Simulation summary

zinc-blende SiGe (F-43m), vacancy of Ge next to interstitial O, an ordered alloy, net spin 0 μB at charge 0 and 1 μB at charge -1, in a metastable form at charge -1 | DD-r2SCAN (remark: such values missed their lab check) | photon energy of vertical emission on electron capture at charge 0, if radiative 0.38 eV | vertical excitation energy from the defect level to the CBM, initial charge state -1 0.65 eV | vertical emission energy for radiative capture of a hole by the defect in charge state -1 0.45 eV | vertical hole photoionization energy of the defect in charge state 0 0.72 eV
monoclinic ZrO2 (P21/c), Pd on Zr's site, net spin 0 μB at charge 0 and 1 μB at charge -1 | DD-r2SCAN (remark: the host also self-traps holes; such values missed their lab check) | vertical emission energy for radiative capture of a hole by the defect in charge state -1 1.32 eV | vertical hole photoionization energy of the defect in charge state 0 3.81 eV
4H-SiC (P63mc, no. 186), defect pair of a C monovacancy and substitutional O on the C site (VC–OC), on a hexagonal C lattice site and a quasi-cubic C lattice site, respectively, total spin moment 0 μB in the +2 charge state and 1 μB in the +1 charge state | HSE (remark: such energies were too low in their lab check) | photon energy of vertical emission on electron capture at charge +2, if radiative 1.27 eV | vertical excitation energy from the defect level to the CBM, initial charge state +1 2.40 eV | vertical emission energy for radiative capture of a hole by the defect in charge state +1 0.74 eV | vertical hole photoionization energy of the defect in charge state +2 1.88 eV
ZrHfO4 (Pc, no. 7), oxygen divacancy (VO–VO), O sites coordinated by 2 Hf + 2 Zr (mean bond 2.19 Å) and by 2 Hf + 2 Zr (mean bond 2.19 Å), magnetic moment 0 μB for q = 0 and 1 μB for q = -1, q = 0 in its metastable geometry | DD-r2SCAN (remark: one charge is never the lowest (negative U); the host also self-traps holes; such values missed their lab check) | vertical emission energy for radiative capture of a hole by the defect in charge state -1 4.58 eV | vertical hole photoionization energy of the defect in charge state 0 6.03 eV
tetragonal TiSrO3 (I4/mcm, no. 140), substitutional Ir on the Ti site (IrTi), total magnetization (μB): 2 for q = +1, 1 for q = 0 | r²SCAN (remark: depends on the cell's size; may include a distortion of the host itself; such energies were too low in their lab check) | photon energy of vertical emission on electron capture at charge +1, if radiative 0.45 eV | vertical excitation energy from the defect level to the CBM, initial charge state 0 1.90 eV | vertical emission energy for radiative capture of a hole by the defect in charge state 0 0.40 eV | vertical hole photoionization energy of the defect in charge state +1 1.85 eV
α-GaN, defect pair of a N monovacancy and substitutional Mg on the Ga site (VN–MgGa), total magnetization (μB): 1 for q = +1, 0 for q = 0 | r²SCAN (remark: one charge is never the lowest (negative U); such energies were too low in their lab check) | photon energy of vertical emission on electron capture at charge +1, if radiative 1.24 eV | vertical hole photoionization energy of the defect in charge state +1 1.13 eV
diamond-cubic Ge (Fd-3m), Si on Ge's site next to a vacancy of Ge, net spin 1 μB at charge -1 and 2 μB at charge -2 | HSE (remark: the spin is unsure; the pair isn't bound at some charges; such energies were too low in their lab check) | photon energy of vertical emission on electron capture at charge -1, if radiative 0.31 eV | vertical excitation energy from the defect level to the CBM, initial charge state -2 0.46 eV | vertical emission energy for radiative capture of a hole by the defect in charge state -2 0.34 eV | vertical hole photoionization energy of the defect in charge state -1 0.48 eV
rhombohedral AlLaO3 (R-3c, no. 167), substitutional Mn on the Al site (MnAl), total magnetization (μB): 4 for q = 0, 5 for q = -1 | HSE (remark: such energies were too low in their lab check) | photon energy of vertical emission on electron capture at charge 0, if radiative 0.43 eV | vertical excitation energy from the defect level to the CBM, initial charge state -1 3.34 eV | vertical emission energy for radiative capture of a hole by the defect in charge state -1 2.12 eV | vertical hole photoionization energy of the defect in charge state 0 5.04 eV
ZB GaAs, defect pair of interstitial H and a Ga-on-As antisite (H(i)–Ga(As)), total magnetization (μB): 1 for q = 0, 0 for q = -1 | DD-r2SCAN (remark: such values missed their lab check) | photon energy of vertical emission on electron capture at charge 0, if radiative 0.64 eV | vertical excitation energy from the defect level to the CBM, initial charge state -1 1.05 eV | vertical emission energy for radiative capture of a hole by the defect in charge state -1 0.29 eV | vertical hole photoionization energy of the defect in charge state 0 0.70 eV
alpha-Al2O3 (R-3c), Na on Al's site, net spin 1 μB at charge -1 and 0 μB at charge -2 | DD-r2SCAN (remark: such values missed their lab check) | photon energy of vertical emission on electron capture at charge -1, if radiative 5.94 eV | vertical excitation energy from the defect level to the CBM, initial charge state -2 9.12 eV | vertical emission energy for radiative capture of a hole by the defect in charge state -2 1.03 eV | vertical hole photoionization energy of the defect in charge state -1 4.21 eV
monoclinic HfO2, defect pair of substitutional Ta on the Hf site and substitutional Sn on the Hf site (TaHf–SnHf), total magnetization (μB): 1 for q = 0, 0 for q = -1 | HISS (remark: one charge is never the lowest (negative U); the host also self-traps holes; such values missed their lab check) | vertical emission energy for radiative capture of a hole by the defect in charge state -1 3.49 eV | vertical hole photoionization energy of the defect in charge state 0 5.89 eV
β-Ga2O3 (C2/m), Hf on Ga's site next to a vacancy of Ga, on the Ga site with 4 O neighbours at a mean 1.84 Å and the Ga site with 4 O neighbours at a mean 1.84 Å, net spin 1 μB at charge -1 and 0 μB at charge -2, in a metastable form at charge -2 | HSE (remark: it has rearranged away from the named sites; one charge is never the lowest (negative U); the host also self-traps holes; such energies were too low in their lab check) | vertical emission energy for radiative capture of a hole by the defect in charge state -2 1.05 eV | vertical hole photoionization energy of the defect in charge state -1 3.53 eV